When Hg4ZnSeTe4 (Cm) is calculated with GGA-PBEsol, the shear modulus (Hill average) is 15.65 GPa, the Young's modulus (Hill average) is 42.06 GPa, the Poisson's ratio (Hill average) is 0.344, the longitudinal speed of sound in a polycrystal is 2.939 km/s, the transverse speed of sound in a polycrystal is 1.435 km/s and the elastic Debye temperature is 151.4 K. When Pd₃Cu₂AuPt₂ (C2/m, No. 12) is calculated with GGA-PBEsol, the density of states within about 0.2 eV of the Fermi level is 0.863 states/eV per atom. When Mg₆Cd₂S₅Te₃ (P3m1, No. 156) is calculated with r²SCAN, the electron effective mass is 0.29 m_e. When Pt2CoPdNi4Si4 (Amm2) (+1% biaxial strain in the (001) plane) is calculated with SOGGA11, the volume is 13 Å³/atom. We ran evGW@r2SCAN on Ni₂Pt₃Ti₅Ge₅ (C2, No. 5) (under 10 GPa pressure) and found that its theoretical smallest direct gap is 1.236 eV. We ran r²SCAN on NiRbF₆ (R3̄m, No. 166) and found that its density is 3.697 g/cm³, its mean distance to the nearest neighbour is 1.900 Å, its lattice constant a is 7.398 Å, its lattice constant c is 7.340 Å and its mean distance from the Ni site to its 6 nearest neighbours is 1.764 Å. When Bi₂CdS₄ (R3̄m, No. 166) (under uniaxial strain of -0.75% in the [11̄00] direction) is calculated with HSE06+D3, the electron effective mass is 0.24 m_e. We ran r²SCAN on ZrGa3 (I4/mmm) and found that its bulk modulus is 110 GPa.